| Formula | Symmetry | Case | Theory | ΔE_ads of undissociated NH3 at the r²SCAN level [eV] |
|---|---|---|---|---|
| ThLa3N4(100) surface | No. 221 | - | r2SCAN | -0.68 |
| AlNi14Ti(101) surface | No. 123 | - | r2SCAN | -1.25 |
| SrLi4O(110) surface | No. 129 | - | r2SCAN | -0.63 |
| Ba2CaAs4 | Fdd2 | (010) surface | r2SCAN | -0.71 |
| Nd4SmTbTa2N8 | C2/m | (241) surface | r2SCAN | -0.72 |
| AgNi4Lu(111) surface | No. 216 | - | r2SCAN | -0.60 |
| TiScC2(10-14) surface | No. 166 | - | r2SCAN | -0.81 |
| ScGeO(101) surface | No. 129 | - | r2SCAN | -0.96 |
| CaLi4O(001) surface | No. 139 | - | r2SCAN | -0.51 |
| Sc2CSe | R-3m | (10-14) surface | r2SCAN | -0.98 |
| antiferrodistortive europium(II) titanate(100) surface | - | - | r2SCAN | -1.06 |
| Mn2Mg3Te5(100) surface | No. 44 | - | r2SCAN | -1.32 |
| HfSi | Cmcm | (101) surface | r2SCAN | -1.17 |
| Ti2SrN3(010) surface | No. 71 | - | r2SCAN | -0.67 |
| Sn3Li(0001) surface | No. 166 | - | r2SCAN | -0.78 |
| Zr3SrC2N2(01-18) surface | No. 166 | - | r2SCAN | -0.72 |